Computed values

crystal & space group & system & method & computed band gap [eV] \\
\hline
Ga₃In₂P₄Sb & R3m & - & WC & 0.00 \\
PbK₂Cl₄ & C2/m & on the lattice of Rb2PbCl4 & PBE0 & 4.92 \\
Na₂KCsTe₂ & Pmma & - & optB88-vdW & 1.84 \\
Ga₂Au₂LaMg₂ & R3̄m & - & r2SCAN meta-GGA & 0.00 \\
Mn2Pd4InAs & R-3m & on the lattice of Mn2Pd4InSb & HSE06 hybrid DFT & 0.00 \\
In₅N₃As₂ & R3m & on the lattice of In5N3P2 & vdW-DF & 0.00 \\
ReRb₂CsO₄ & P4̄2c & - & B1WC & 3.27 \\
CuIrTi₂Hf₂ & P4/mmm & - & HSE06 hybrid DFT & 0.00 \\